1. initially bare Rh(100), after adsorbing 13.9 F per nm², removal of one surface atom as Rh(g), 1.15 nm² cell: RPBE//r2SCAN+rVV10 (remark: not checked against measurements; an upper bound) lowest-energy removal cost among the sites examined, any ligands taken off the surface 5.13 eV
2. rearranged bare C54-TiSi$_{2}$(001) carrying 11.5 adsorbed O per nm², removal of one surface atom as Ti(g), surface unit cell of 1.57 nm²: rev-vdW-DF2//r2SCAN+rVV10 (remark: not checked against measurements; a rebuilt layer, which a real surface needn't reach; an upper bound; r2SCAN+rVV10's magnetism here may be an artefact) lowest-energy removal cost among the sites examined, any ligands taken off the surface 6.85 eV
3. initially bare Ag(111), after adsorbing 3.5 S per nm², removal of one surface atom as Ag(g), 0.86 nm² cell: r2SCAN+rVV10 (remark: not checked against measurements; an upper bound) lowest-energy removal cost among the sites examined, any ligands taken off the surface 3.35 eV
4. Ge(111):H (1 ML H on the top Ge atoms) after adsorption of 14.4 O per nm², removal of one surface atom as GeO(g), surface unit cell of 1.25 nm²: rev-vdW-DF2//r2SCAN+rVV10 (remark: not checked against measurements; a rebuilt layer, which a real surface needn't reach; an upper bound) lowest-energy removal cost among the sites examined, any ligands taken off the surface 2.44 eV
5. initially bare Au(111), after adsorbing 3.4 F per nm², removal of one surface atom as AuF3(g), 0.87 nm² cell: rev-vdW-DF2//r2SCAN+rVV10 (remark: not checked against measurements; an upper bound) lowest-energy removal cost among the sites examined, any ligands taken off the surface 3.68 eV
6. initially clean Si(100)-p(2×2) with buckled dimers after adsorption of 6.8 HBr molecules per nm², removal of one surface atom as SiBr3(g), surface unit cell of 1.18 nm²: r2SCAN+rVV10 (remark: not checked against measurements; a rebuilt layer, which a real surface needn't reach; an upper bound) lowest-energy removal cost among the sites examined, any ligands taken off the surface 3.00 eV
7. slab of Si$_{0.5}$Ge$_{0.5}$(100)-(2×1) with each dimer atom's dangling bond saturated by one H and a further 19.6 O atoms adsorbed per nm², removal of one surface atom as GeO(g), surface unit cell of 1.23 nm²: r2SCAN+rVV10 (remark: not checked against measurements; a rebuilt layer, which a real surface needn't reach; an upper bound; one random arrangement of the alloy) lowest-energy removal cost among the sites examined, any ligands taken off the surface 4.91 eV
8. clean GaN(10$\bar{1}$0) surface after uptake of 8.1 Cl atoms/nm², removal of one surface atom as GaCl3(g), surface unit cell of 0.99 nm²: rev-vdW-DF2//r2SCAN+rVV10 (remark: not checked against measurements; a rebuilt layer, which a real surface needn't reach; an upper bound) lowest-energy removal cost among the sites examined, any ligands taken off the surface 2.67 eV
9. single layer of MoS$_{2}$ in which 2.9 sulfur atoms per nm² have each been exchanged for 2 O, removal of one surface atom as SO(g), surface unit cell of 1.40 nm²: RPBE//r2SCAN+rVV10 (remark: not checked against measurements; a rebuilt layer, which a real surface needn't reach; an upper bound; its electronic state is in doubt; this coverage is unstable against its neighbours, or a lower structure was missed) lowest-energy removal cost among the sites examined, any ligands taken off the surface 0.17 eV
10. clean CoSi$_{2}$(111) (Si-Co-Si trilayer at the surface) after uptake of 3.6 I/nm², removal of one surface atom as CoI(g), surface unit cell of 1.10 nm²: RPBE//r2SCAN+rVV10 (remark: not checked against measurements; an upper bound) lowest-energy removal cost among the sites examined, any ligands taken off the surface 5.05 eV
11. Ru(10$\bar{1}$0) + 2.2 Br/nm² (adsorbed on the bare surface), removal of one surface atom as Ru(g), surface unit cell of 0.92 nm²: r2SCAN+rVV10 (remark: not checked against measurements; an upper bound; its electronic state is in doubt; r2SCAN+rVV10's magnetism here may be an artefact) lowest-energy removal cost among the sites examined, any ligands taken off the surface 7.95 eV
12. (001) surface of monoclinic WO$_{3}$, bare at first, after ligand exchange of 5.5 O per nm² at a ratio of 2 F per O, removal of one surface atom as WO2F2(g), surface unit cell of 1.08 nm²: RPBE//r2SCAN+rVV10 (remark: not checked against measurements; a rebuilt layer, which a real surface needn't reach; an upper bound) lowest-energy removal cost among the sites examined, any ligands taken off the surface -0.08 eV
13. initially bare Nb(110), after adsorbing 9.8 O per nm², removal of one surface atom as Nb(g), 0.92 nm² cell: rev-vdW-DF2//r2SCAN+rVV10 (remark: not checked against measurements; an upper bound) lowest-energy removal cost among the sites examined, any ligands taken off the surface 7.05 eV
14. clean InP(110) surface after uptake of 5.4 Cl atoms/nm², removal of one surface atom as PCl3(g), surface unit cell of 1.47 nm²: RPBE//r2SCAN+rVV10 (remark: not checked against measurements; a rebuilt layer, which a real surface needn't reach; an upper bound) lowest-energy removal cost among the sites examined, any ligands taken off the surface 1.97 eV
15. initially clean bixbyite In$_{2}$O$_{3}$(111) after adsorption of 6.8 HCl/nm², removal of one surface atom as InCl3(g), surface unit cell of 1.78 nm²: rev-vdW-DF2//r2SCAN+rVV10 (remark: not checked against measurements; a rebuilt layer, which a real surface needn't reach; an upper bound) lowest-energy removal cost among the sites examined, any ligands taken off the surface 1.85 eV
16. Pd(111) + 5.1 Br/nm² (adsorbed on the bare surface), removal of one surface atom as PdBr2(g), surface unit cell of 0.79 nm²: RPBE//r2SCAN+rVV10 (remark: not checked against measurements; an upper bound; its electronic state is in doubt; r2SCAN+rVV10's magnetism here may be an artefact) lowest-energy removal cost among the sites examined, any ligands taken off the surface 3.49 eV